DFT results

Compound	Space group	System	Method	Remark	Energy of substitution [eV]
ordered Ag3In0.5Al0.5	R-3, No. 148	substitutional Cd impurity at the In site (Cd(In)), 1 in 4	HSE06	-	0.11
Sr3BeN2O	P4/mmm	Ga substituting for Be, 1 in 4	MACE-MPA-0 (machine-learned potential)	-	1.44
SrN6 (strontium nitride)	Fddd, No. 70	substitutional Si impurity at the N site (Si(N)) (3-fold site), 1 in 36	PBEsol+D3(BJ)	doubtful: it includes the strain energy of another functional's geometry	2.96
YSc2Pt9	P4/mmm	Mn substituting for Sc, 1 in 4	r²SCAN+rVV10	-	2.65
RuCo2CuAl4 intermetallic	P4/mmm, No. 123	substitutional Au impurity at the Co site (Au(Co)) (site 1 of 2), 1 in 8	HSE06	-	0.24
MnFe intermetallic	P-6m2, No. 187	substitutional Al impurity at the Fe site (Al(Fe)), 1 in 18	AM05	doubtful: it includes the strain energy of another functional's geometry	0.05
LaAg2Al3 intermetallic	P6/mmm, No. 191	substitutional Y impurity at the La site (Y(La)), 1 in 9	HSE06	-	0.42
Pb3Sn2HgTe6 (lead tin mercury telluride)	Pm, No. 6	substitutional Sb impurity at the Te site (Sb(Te)) (next to 5 Pb and 1 Sn), 1 in 12	LDA	doubtful: it includes the strain energy of another functional's geometry	0.81
Ta4InC2As	P-6m2, No. 187	substitutional P impurity at the As site (P(As)), 1 in 4	r²SCAN+SOC	doubtful: it includes the strain energy of another functional's geometry	-0.71
L12 VPt3	-	substitutional W impurity at the Pt site (W(Pt)), 1 in 24	MACE-MPA-0 (machine-learned potential)	-	0.12
Ba2Mg3In4Al intermetallic	C222, No. 21	substitutional Sn impurity at the Mg site (Sn(Mg)) (4-fold site), 1 in 9	PBEsol	doubtful	-0.29
chalcopyrite cadmium tin phosphide	-	substitutional Re impurity at the Cd site (Re(Cd)), 1 in 10	r2SCAN	doubtful	1.94
fergusonite lanthanum niobate	-	substitutional Ba impurity at the La site (Ba(La)), 1 in 4	rVV10	doubtful: it includes the strain energy of another functional's geometry	4.26
NbPt2 intermetallic	Immm, No. 71	substitutional In impurity at the Nb site (In(Nb)), 1 in 9	HSE06	-	1.85
ordered In0.5Ga0.5Se	R3m, No. 160	substitutional Cd impurity at the Ga site (Cd(Ga)) (site 1 of 2), 1 in 8	r²SCAN+rVV10	doubtful: it includes the strain energy of another functional's geometry	0.91
Ba3In2P4	C2/c	Si substituting for P (site 1 of 2), 1 in 16	HSE06	-	2.16
Mg4Rh7As6	Im-3m	Mn substituting for Mg, 1 in 8	AM05	doubtful: it includes the strain energy of another functional's geometry	1.43
CaYAuGe (calcium yttrium gold germanide)	F-43m, No. 216	substitutional Si impurity at the Ge site (Si(Ge)), 1 in 8	r2SCAN	-	0.48
Ga6NP2As3	Pm, No. 6	substitutional O impurity at the N site (O(N)), 1 in 4	r2SCAN	doubtful	-2.58
TiIr4Zn2Ga intermetallic	P4/mmm, No. 123	substitutional Nb impurity at the Ti site (Nb(Ti)), 1 in 4	r²SCAN+SOC	doubtful: it includes the strain energy of another functional's geometry	0.95
tetracobalt nitride	Pm-3m, No. 221	substitutional Cl impurity at the N site (Cl(N)), 1 in 8	MACE-MPA-0 (machine-learned potential)	doubtful: a label or description may not fit the structure that was computed	2.99
Co2Al5 intermetallic	P63/mmc, No. 194	substitutional Ga impurity at the Co site (Ga(Co)) (12-fold site), 1 in 8	PBEsol	-	2.50
ordered In0.8Al0.2As0.2Sb0.8	P1, No. 1	substitutional Mg impurity at the In site (Mg(In)) (site 2 of 4), 1 in 12	HSE06	doubtful	0.38
Rb2AcLaS4 (rubidium actinium lanthanum sulfide)	P2/m, No. 10	substitutional Sb impurity at the S site (Sb(S)) (next to 2 Ac, 1 La and 3 Rb), 1 in 16	r2SCAN	-	3.91